* a-SiC:H with 42 at.% H (modeled as Si₄₀C₄₄H₆₀), reaction Si-Si + HBr → Si-Br + H-Si of one molecule with one Si-Si bond, one representative reaction site, Si(a)–Si(b) = 2.39 Å, attacked Si(a) bonded to 1 H, 2 C, 1 Si, leaving Si(b) bonded to 2 C, 2 Si, ∠Si(a)–Si(b)–X = 95°, 115°, 130°: PBE0-D3(BJ) on r2SCAN+rVV10 geometries (remark: not checked against measurements; the glass is a bond-switching model) pre-reaction complex (PRC) formation energy from the free gas molecule and the empty glass host 0.35 eV
* BPSG with an atomic ratio B:P:Si = 3:2:14 (modeled as Si₂₈B₆P₄O₇₅), reaction B-O + HBr → B-Br + H-O of one molecule with one B-O bond, for one 1.38 Å B–O bond chosen for a low-energy transition state, attacked B bonded to 3 O, leaving O bonded to 1 B and 1 Si with a bond angle of 127°: rev-vdW-DF2 on r2SCAN+rVV10 geometries (remark: not checked against measurements; the glass is a bond-switching model) pre-reaction complex (PRC) formation energy from the free gas molecule and the empty glass host -0.44 eV
* GeSe in the amorphous state, reaction Ge-Ge + NH3 → Ge-NH2 + H-Ge of one molecule with one Ge-Ge bond, for one 2.64 Å bond taken as typical, between an attacked Ge with 2 Se and 1 Ge nearest neighbours and a leaving Ge with 2 Se and 2 Ge at 109°, 111° and 131° to the bond: rev-vdW-DF2 on r2SCAN+rVV10 geometries (remark: not checked against measurements; a learned potential made the glass; includes a lasting rearrangement of the glass) pre-reaction complex (PRC) formation energy from the free gas molecule and the empty glass host 0.48 eV
* amorphous MgSiO3, reaction Si-O + H2 → Si-H + H-O of one molecule with one Si-O bond, at one 1.56 Å bond picked for a low transition state, with the attacked Si bonded to 4 O, and the leaving O to 1 Si and 1 Mg at an angle of 144° to the bond: r2SCAN+rVV10 (remark: not checked against measurements; a learned potential made the glass; the search is unsure in glasses with a metal) pre-reaction complex (PRC) formation energy from the free gas molecule and the empty glass host -0.14 eV
* amorphous TiO2, reaction Ti-O + CH3OH → Ti-OCH3 + H-O of one molecule with one Ti-O bond, at one 1.93 Å bond picked for a low product, with the attacked Ti bonded to 5 O, and the leaving O to 2 Ti at an angle of 155° to the bond: r2SCAN+rVV10 (remark: not checked against measurements; a learned potential made the glass; other bonds change too; the search is unsure in glasses with a metal; includes a lasting rearrangement of the glass) pre-reaction complex (PRC) formation energy from the free gas molecule and the empty glass host -0.35 eV
* HfSiO₄ in the amorphous state, reaction Si-O + NH3 → Si-NH2 + H-O of one molecule with one Si-O bond, at one Si–O–Hf linkage of 103° chosen for a low-energy product, scissile bond 1.59 Å, 4 O around the attacked Si, 1 Si and 1 Hf around the leaving O: rev-vdW-DF2 on r2SCAN+rVV10 geometries (remark: not checked against measurements; a learned potential made the glass; the search is unsure in glasses with a metal) pre-reaction complex (PRC) formation energy from the free gas molecule and the empty glass host -0.34 eV
* CaMgSi₂O₆ in the amorphous state, reaction Ca-O + H2 → Ca-H + H-O of one molecule with one Ca-O bond, one 2.33-Å bond chosen as typical, the Ca under attack bonded to 8 O, the departing O to 1 Si, 1 Mg and 2 Ca at 84°, 91° and 140° to that bond: PBE0-D3(BJ) on r2SCAN+rVV10 geometries (remark: not checked against measurements; a learned potential made the glass; the search is unsure in glasses with a metal) pre-reaction complex (PRC) formation energy from the free gas molecule and the empty glass host 0.51 eV